monoclinic Ca₄PdIn (001) (C2/c, No. 15) (5.6 Å slab) was studied in PBEsol, where its surface energy equals 0.63 J/m².
Mo substituting for Mg in wurtzite magnesium telluride (sublattice concentration 1/24) was studied in LDA (remark: doubtful: it includes the strain energy of another functional's geometry), where its substitution energy equals 5.34 eV.
Within MEAM (force field), the (101) surface of MoPt (P4/mmm) (11.3 Å film) is found to have a surface energy of 2.27 J/m².
orthorhombic In₂Ag₄BiSb (Amm2, No. 38) was studied in PBEsol, where its density of states within about 0.4 eV of the Fermi level equals 0.347 states/eV per atom.
Within HISS, the (100) surface of LaCu2GaGe (P4/nmm) (6.3 Å film) (remark: doubtful: it includes the strain energy of another functional's geometry) is found to have a surface energy of 1.39 J/m².
Within TASK, orthorhombic TaNb₂WS₈ (Pmm2, No. 25) is found to have a density of states within about 0.4 eV of the Fermi level of 0.459 states/eV per atom.
Within r2SCAN, a neutral H interstitial in Ta5Pd (P4/mmm) (24-atom cell) is found to have a density of states within about 0.4 eV of the Fermi level of 0.850 states/eV per atom.
Pb substituting for Ga (site 4 of 6) in a sheet of Ga₃SeS₂ (sublattice concentration 1/18) was studied in HSE06, where its work function equals 4.67 eV.